- tetragonal Ac₂BaCu₂O₆ (space group I4/mmm): r²SCAN calculated density 8.36 g/cc, cohesive energy (E_coh) 5.56 eV per atom
- rhombohedral Eu₂P₄Y₃ (space group R-3m): r²SCAN calculated density 4.88 g/cc, energy relative to competing phases 30 meV/atom, cohesive energy (E_coh) 4.96 eV per atom, D(E_F) 0.52 per eV per atom
- monoclinic CoLa₂O₆V (space group P2₁/c): GGA-PBE magnetization M 0.20 μB/atom
- orthorhombic BaNa₂O₅W (space group Ama2): r²SCAN V/N 15.8 Å^3/atom
- KPbBiF6 (space group P-6): GGA-PBE ΔH_f -2.50 eV per atom
- Ce3Y4O12 (space group P1): HSE computed smallest direct gap 3.89 eV
- orthorhombic Au₄ClRb₅S₈ (space group Pmmm): r²SCAN V/N 28.0 Å^3/atom
- GaGe2Br7 (space group P-1): r²SCAN+D4 ΔH_f -0.71 eV per atom
- cubic Fe₆GaH₂In (space group Fm-3m): r²SCAN largest local moment 2.46 μB, saturation magnetic polarisation J_s 1.64 T, unsigned degree of spin polarisation at E_F 3 %, lowest energy among non-FM spin configurations, referenced to FM 148 meV per magnetic atom
- monoclinic Fe₂Ir₃V (space group C2/m): r²SCAN calculated density 15.29 g/cc, energy relative to competing phases 73 meV/atom, cohesive energy (E_coh) 6.21 eV per atom, D(E_F) 0.68 per eV per atom
- cubic F₄Li₂Mn (space group Fd-3m): GGA-PBE computed smallest direct gap 3.12 eV
- Si5H6Cl8 (space group Cm): r²SCAN+D4 calculated density 1.61 g/cc, energy relative to competing phases 144 meV/atom
- tetragonal NdSb₂Zn (space group P4/nmm): r²SCAN+rVV10 ΔH_f -0.68 eV per atom
- monoclinic AgBiCdO₄ (space group P2/m), no spin: r²SCAN+rVV10 V/N 15.6 Å^3/atom
- trigonal Tb₂O₂Se (terbium oxyselenide) (space group P-3m1): GGA-PBE (remark: 4f moments left out) magnetization M 0.00 μB/atom
- monoclinic Be₄F₈O₅P₂ (space group C2): GGA-PBE V/N 20.5 Å^3/atom